r2SCAN meta-GGA gives triclinic Rb2Al2O(AsO4)2 [#2] a dNN(As–O) of 1.64 Å, a dNN(Al–O) of 1.69 Å and a dNN(Rb–O) of 2.84 Å.
r2SCAN meta-GGA gives trigonal CaMgNi2Ge2 [#164] a bulk modulus K of 82 GPa.
r2SCAN+rVV10 predicts that rhombohedral Cs3CaNp3S8 [#166] has an average Bader charge of Cs of 0.81 e, an average Bader charge of Ca of 1.51 e, an average Bader charge of Np of 2.01 e and an average Bader charge of S of -1.24 e.
r2SCAN meta-GGA predicts that rhombohedral Sc8Ge3SeS4 [#166] has an unscreened Drude ħω_p of 3.68 eV, an energy of the lowest-lying plasmon of 18.02 eV, an absorptance averaged over the solar spectrum in the opaque limit of 57 %, a visible light transmittance of a 10 nm film of 35 %, a bandwidth of hyperbolic dispersion of 0.00 eV and a mean imaginary dielectric constant ε₂ due to interband transitions at wavelengths of 800 to 2500 nm of 9.7.